Calculated properties

When the In_Ga–V_N pair in wurtzite gallium mononitride (charge +3, atom: In with 3 N at 2.05 to 2.07 Å, part of the defect) is calculated with r2SCAN ΔSCF (remark: such values missed their lab check, which had only other elements), the In 3d BE shift due to initial-state effects, relative to the In-on-Ga defect at q = 0 is 2.13 eV.